compound & system & method & remark & result \\
\hline
amorphous InGaZnO4 (cooled at 3 K/ps) & Ga atom (bonded to 4 O; 3.55 Å from the defect) (the higher in coupling of 2 such) at interstitial H (charge +1; as a hydroxyl; nearest metals Zn at 2.4 Å, In at 2.7 Å, Zn at 2.9 Å, Ga at 3.0 Å and Zn at 3.0 Å) & LAK on r²SCAN geometries & such values missed their lab check; a learned potential made the glass; includes a lasting rearrangement of the glass & quadrupole coupling C_Q of ⁷¹Ga 22.8 MHz \\
gas-phase dissociative ionization e⁻ + Ru(acac)2(CO) → Ru(acac)2⁺ + CO + 2 e⁻ & acac: acetylacetonato & r²SCAN-D4//ωB97X-D3(BJ) & not checked against measurements; an electronic state is unsure & thermochemical threshold energy at 0 K 8.17 eV \\
breaking of the Ge-Si bond in a cluster model of SiGe, GeH(GeH$_{3}$)$_{2}$-SiH$_{3}$, on reaction with HF$_{2}$⁻ in the aqueous phase & with 3 extra water molecules treated explicitly, 1 mol L⁻¹ etchant, direct pathway involving no adduct & ωB97M-V/SMD//B3LYP-D4 & this method missed its lab check & Gibbs energy of the reactant complex relative to the separated reactants (25 °C) 31.6 kJ/mol; Gibbs energy of the intermediate relative to the separated reactants (with the bond broken and a new group on the center, 25 °C) 173.8 kJ/mol; Gibbs energy of the second transition state relative to the separated reactants (Ge-O forms and 2 H transfers, 25 °C) 178.0 kJ/mol; Gibbs energy of the product complex relative to the separated reactants (25 °C) 25.4 kJ/mol \\
V_O defect in a stack of a-Al$_{2}$O$_{3}$ sandwiched between W(110) electrodes & d = 1.3 Å from the electrode's outermost plane, interface 2, 1 Al + 3 W coordination, 8.8×10¹³ cm^-2 & LAK & one site in one model; unstable Bader basins & number of Bader electrons that the electrode gains from the defect 1.03 \\
4H-SiC & Cr$_{\mathrm{Si}}$ center, 4H polytype, charge +1, spin 1/2, on the hexagonal site of Si, about C1 symmetry, nucleus: C with 1 Cr at 1.89 Å and 3 Si at 1.90 to 1.92 Å, 1.89 Å from the atom with the most spin, mean of 3 alike & HSE & - & isotropic ¹³C hyperfine coupling a -29.0 MHz; axial ¹³C hyperfine coupling b (A∥ = a + 2b) 2.63 MHz; net spin on the atom (in its Voronoi cell) -0.059 electrons; net s spin on the atom (in its PAW sphere) -0.005 electrons; net p spin on the atom (in its PAW sphere) -0.044 electrons \\
antipolar orthorhombic HfO$_{2}$ (space group Pbca) in which lanthanum and gadolinium substitute for 6.25% and 6.25% of the cations, respectively, and 3.12% of the oxygen sites are left empty to compensate & zero stress, one Hf$_{28}$La$_{2}$Gd$_{2}$O$_{62}$ special quasirandom structure (SQS) & r²SCAN & not checked against measurements & shortest edge of the pseudocubic cell 5.120 Å; middle edge of the pseudocubic cell 5.134 Å; longest edge of the pseudocubic cell 5.248 Å \\
amorphous 1:3:6 indium-gallium-zinc oxide & O atom (neighbours Zn at 1.91 Å (which has 4 O), Zn at 1.92 Å (4 O), Zn at 2.02 Å (4 O), Zn at 2.16 Å (4 O); 2.51 Å from the defect) at an O vacancy holding two H (charge 0; as two H on metals; the missing O was bonded to 1 Ga and 3 Zn; nearest metals Ga at 1.9 Å, Zn at 2.0 Å, Zn at 2.0 Å, Zn at 2.3 Å and Ga at 3.4 Å) & HSE06 on r²SCAN geometries & such values missed their lab check; a learned potential made the glass; the sign means little, as η is near 1 & quadrupole coupling C_Q of ¹⁷O -2.50 MHz; field-gradient asymmetry η 0.97 \\
gas-phase dissociation GaCl3(NMe3) → GaCl2(NMe3) + Cl & - & ωB97M-V//ωB97X-D3(BJ) & not checked against measurements & bond dissociation energy at 0 K 4.56 eV \\
intralayer interstitial N in free-standing monolayer MoTe$_{2}$ (2H phase) & - & rev-vdW-DF2 & - & most stable charge with Fermi level in mid gap 0.00 e \\
gaseous IrCp(CO) & name: carbonyl(cyclopentadienyl)iridium & ωB97M-V//ωB97X-D3(BJ) & a ground state's spin is unsure & ground-state spin multiplicity 3 \\
Be-Zr co-doped wurtzite AlN with 8.33% Be and 8.33% Zr on the cation sites & zero stress, one Al$_{40}$Be$_{4}$Zr$_{4}$N$_{48}$ special quasirandom structure (SQS) & GGA-PBEsol & - & static permittivity perpendicular to c (at fixed strain) 9.53; static permittivity along c (at fixed strain) 13.65 \\
ilmenite-type CaGeO3 & stress-free & HSE06 on r²SCAN+rVV10 geometries & not checked against measurements; the ilmenite-type cell's phonons weren't tested & energy relative to the perovskite phase -2.5 meV per formula unit \\
single Mn adatom on θ-TaN(0001), with a full layer of NH in the places of the next N & - & r²SCAN+rVV10 & this method missed its lab check on barriers; the program warned about an electronic state; the slab's magnetism may be an artefact; an idealized termination & hopping diffusion barrier in the easiest direction 0.658 eV \\
amorphous SiO$_{2}$ with 4.1×10¹⁴ OH/cm² & reaction O-H* + MoOCl4 → O-MoOCl3* + HCl at a full inhibitor layer of bis(dimethylamino)dimethylsilane (bound by SiMe2(NMe2)2 + H* → SiC4H12N* + C2H7N; 2.1 per nm²), at a gas pressure of 10 Pa, in a 1.45 nm² simulation cell & transition-state theory on HSE06-D3(BJ)//r²SCAN+rVV10 & not checked against measurements; its electronic state is in doubt; one patch of a glass that a learned potential made; the adsorbed precursor is ionized, so this holds only at about one per cell; the slab has a lower form; with estimated vibrations & Arrhenius activation energy of the reaction from the adsorbed state (400 °C) 1.35 eV; log10 of the rate constant of the reaction from the adsorbed state in s⁻¹ (400 °C) 1.7 \\
a-In-Zn-O (cation ratio In:Zn = 5:1) & In atom (bonded to 6 O; 3.25 Å from the defect) at an O vacancy (charge 0; the missing O was bonded to 3 In; nearest metals In at 1.9 Å, In at 2.5 Å, In at 2.5 Å, In at 3.1 Å and In at 3.3 Å) & HSE06 on r²SCAN geometries & such values missed their lab check, which had only other elements; a learned potential made the glass; it may ionize in a larger cell & quadrupole coupling C_Q of ¹¹⁵In 194 MHz \\
amorphous 5:1:6 indium-gallium-zinc oxide & In atom (bonded to 5 O at 2.09 to 2.31 Å), sample 2, generated by quenching, no defect introduced & HSE06 on r²SCAN geometries & such values missed their lab check, which had only other elements; a learned potential made the glass & quadrupole coupling C_Q of ¹¹⁵In 354 MHz \\